- (001)-oriented NbNiO4 surface (P2/c), 5.0 Å film: DFT-PBEsol ionization potential 6.65 eV